Q: What does r²SCAN-D4//ωB97X-D3(BJ) give for dissociative electron ionisation of an isolated TiCl<sub>3</sub>(OAc) molecule giving neutral TiCl<sub>2</sub>(OAc), Cl⁺ and 2 outgoing electrons (remark: not checked against measurements)?
A: The thermochemical threshold E<sub>th</sub>(0 K) is 16.68 eV.

Q: What does HISS + transition-state theory with a kT/h prefactor give for host Zn-O bond close to the interface of an amorphous Al<sub>2</sub>O<sub>3</sub> film on amorphous InGaZn<sub>4</sub>O<sub>7</sub> (0.2 Å into the amorphous Al2O3 from interface 1, total charge 0, reaction: among the atoms of Zn-O + HF, a step that breaks Zn-O, O-H, O-Al, Al-O, Al-O, Al-O, Al-O and F-H and forms Ga-O, O-Al, O-Al, O-Al, Al-O, Al-F, Al-O, Al-O, Al-O, Al-F, Al-O and O-H) (remark: one path at one site in one model; a more direct path may be much lower; an end point may not be fully relaxed; may include a change elsewhere in the stack; more than one step, with one saddle converged; the products have a lower arrangement; not checked against measurements)?
A: The common logarithm of the zero-point-corrected back-reaction rate in s⁻¹ at 125 °C is 0.9 and the common logarithm of the zero-point-corrected back-reaction rate in s⁻¹ at 400 °C is 6.0.

Task: estimate the optB88-vdW//rev-vdW-DF2 result for the reaction CH2CH* + O* → CH2C* + OH* on Ru(10-15) (remark: the same calculation in rev-vdW-DF2 missed its lab check).
Answer: activation barrier with respect to the separately adsorbed reactants 1.26 eV

Task: estimate the r²SCAN+rVV10 result for initially unpassivated rhodium (100) surface with oxygen adsorbed to an areal density of 0.9 atoms/nm² (1.15 nm² surface cell) (remark: its electronic state is in doubt).
Answer: q_O from Bader charge analysis, averaged over added O with 4 Rh in the first coordination shell -0.86 e and ⟨d(O–Rh)⟩ for added O bonded to 4 Rh 2.124 Å

Task: estimate the optB88-vdW//rev-vdW-DF2 result for the reaction SiClF3* → SiF3* + Cl* on Co/Si-terminated CoSi(100) (remark: not checked against measurements).
Answer: reaction energy with each species adsorbed separately -1.00 eV

Task: estimate the r²SCAN-D4//ωB97X-D3(BJ) result for the reactant complex of the gas-phase abstraction Mo((CH3)3CN)2(N(CH3)2)2 + H → Mo(CH3C(CH2)(CH3)N)((CH3)3CN)(N(CH3)2)2 + H2 (in the doublet electronic state) (remark: not checked against measurements).
Answer: H − H(separated reactants) at 298 K -58.0 kJ/mol

Task: estimate the r²SCAN result for an O atom (bonded to 3 In and 1 Ga; 3.06 Å from the defect) at an O vacancy holding one H (charge -1; as H on metal; the missing O was bonded to 2 In, 1 Ga and 1 Zn; nearest metals Zn at 1.9 Å, Ga at 2.0 Å, In at 2.1 Å, In at 2.4 Å and Ga at 3.4 Å) in a-InGaZnO (In:Ga:Zn = 3:1:2) (remark: not checked against measurements; a learned potential made the glass; it may ionize in a larger cell; metals trap two of the electrons, and in HSE06 such forms are almost never as stable as charge +1; without the cell's charged background, about 0.2 eV higher per unit of positive charge; with the core hole its sign may differ).
Answer: O 1s binding energy shift without final-state effects, relative to the O average in the defect-free film -0.02 eV and O 1s binding energy shift without final-state effects, relative to the same atom in the absence of the defect 0.18 eV

Task: estimate the r²SCAN+rVV10 result for a surface Ir atom (bonded to 9 Ir, and to C of the adsorbate; 1.2 Å below the adsorbate-free surface's top heavy atom) beside intact adsorbed benzene on 0.25 ML O(fcc)/Ir(111)-(2×2) (adsorbate coverage of 0.98 per nm²) (remark: a bond of the surface opens).
Answer: length of the shortest iridium–iridium bond 2.68 Å, maximum Ir–Ir bond length 2.76 Å and iridium–carbon bond distance to the adsorbate 2.14 Å

Q: What does LAK on r²SCAN geometries give for an In atom (bonded to 6 O; to 5 O without the defect; 3.79 Å from the defect) at an O vacancy holding two H (charge 0; as two H on metals; the missing O was bonded to 2 Ga and 1 Zn; nearest metals Ga at 1.9 Å, Zn at 2.1 Å, Ga at 2.2 Å, In at 3.4 Å and Ga at 3.7 Å) in amorphous InGaZnO4 of low density (5.24 g/cm³) (remark: such values missed their lab check, which had only other elements; a learned potential made the glass)?
A: The C_Q (e²qQ/h) of ¹¹⁵In is 219 MHz.

Task: estimate the r²SCAN result for an O atom (bonded to 1 In and 3 Zn; 2.66 Å from the defect) at an O vacancy holding one H (charge -1; as H on metal; the missing O was bonded to 1 In and 3 Zn; nearest metals Zn at 1.5 Å, Zn at 1.7 Å, Zn at 1.8 Å, Zn at 2.6 Å and Zn at 2.9 Å) in a-In-Zn-O (cation ratio In:Zn = 1:3) (remark: such values missed their lab check; a learned potential made the glass; metals trap two of the electrons, and in HSE06 such forms are almost never as stable as charge +1).
Answer: nuclear quadrupole coupling constant C_Q of ¹⁷O -2.51 MHz and quadrupolar asymmetry parameter η<sub>Q</sub> 0.80

Q: What does r²SCAN-D4//ωB97X-D3(BJ) give for the dissociative attachment process e + SiCl<sub>2</sub>BrI → I + SiCl<sub>2</sub>Br⁻ in the gas phase (remark: not checked against measurements)?
A: The thermochemical threshold E<sub>th</sub>(0 K) is 0.14 eV.

Task: estimate the scalar-relativistic r²SCAN result for an isolated neutral N–Zn atom pair (lowest electronic state found, unrestricted calculation).
Answer: net number of unpaired spins at a separation of 0.9 Å 1, net number of unpaired spins at a separation of 1 Å 1, net number of unpaired spins at a separation of 1.1 Å 1, net number of unpaired spins at a separation of 1.2 Å 1, net number of unpaired spins at a separation of 1.3 Å 1 and net number of unpaired spins at a separation of 1.4 Å 1

Task: estimate the r²SCAN result for a Ga atom (bonded to 4 O; 2.62 Å from the defect) at an O vacancy (charge 0; the missing O was bonded to 2 In, 1 Ga and 1 Zn; nearest metals In at 1.7 Å, Zn at 1.9 Å, In at 2.5 Å, Ga at 2.6 Å and Zn at 3.5 Å) in a-InGaZnO (In:Ga:Zn = 4:2:3) (remark: not checked against measurements; a learned potential made the glass; it may ionize in a larger cell; with the core hole its sign may differ).
Answer: Ga 1s binding energy shift without final-state effects, relative to the Ga average in the defect-free film -0.15 eV and Ga 1s binding energy shift without final-state effects, relative to the same atom in the absence of the defect 0.21 eV

Q: What does optB88-vdW//r²SCAN+rVV10 give for tricarbonyl(trimethylenemethane)ruthenium adsorbed on a full inhibitor layer of ethanol (bound by EtOH → C2H5O* + ½ H2; 4.2 per nm²), less one molecule per cell, on clean Pt(111) surface (1.67 nm² supercell) (remark: not checked against measurements)?
A: The adsorption energy of the intact molecule, negative when bound is -0.79 eV.

Q: What does HISS + transition-state theory with a kT/h prefactor give for near-interfacial V_O in an amorphous HfO<sub>2</sub>/In<sub>3</sub>GaZn<sub>2</sub>O<sub>8</sub> bilayer, both layers amorphous (5.1 Å into the amorphous HfO2 from interface 1, total charge +1, reaction: H in the O vacancy → the vacancy + H on a nearby anion) (remark: one path at one site in one model; may include a change elsewhere in the stack; not checked against measurements)?
A: The log10 of the ZPE-corrected forward rate constant in s⁻¹ at 125 °C is -22.7 and the log10 of the ZPE-corrected forward rate constant in s⁻¹ at 400 °C is -7.9.

Q: What does transition-state theory on ωB97M-V//r²SCAN+rVV10 give for the reaction O-H* + O-Hf(NEtMe)3* → (O)2Hf(NEtMe)2* + HNEtMe (later ligand exchange; following O-H* + Hf(NEtMe)4 → O-Hf(NEtMe)3* + HNEtMe; the grafted Hf is bonded to two O of the surface) on hydroxylated monoclinic ZrO2(-111), with 4.5 bridging OH per nm² (1.33 nm² cell) (remark: r2SCAN+rVV10 missed its lab check on barriers; the products lie above the transition state)?
A: The common logarithm of the reaction rate constant over the barrier (s⁻¹) at T = 100 °C is -3.3, the common logarithm of the reaction rate constant over the barrier (s⁻¹) at T = 200 °C is 0.2, the common logarithm of the reaction rate constant over the barrier (s⁻¹) at T = 300 °C is 2.5 and the common logarithm of the reaction rate constant over the barrier (s⁻¹) at T = 400 °C is 4.1.